| Crystal | Case | Method | Average molybdenum–oxo bond length [Å] | ⟨n_HB⟩ donated to outer-shell waters | avg. no. of H-bonds accepted from outer H₂O |
|---|---|---|---|---|---|
| aqueous [MoO4]²⁻ ion | tetrahedrally coordinated, S = 0 state | B3LYP-D4/C-PCM with 12 explicit outer waters | 1.772 | 0.0 | 8.7 |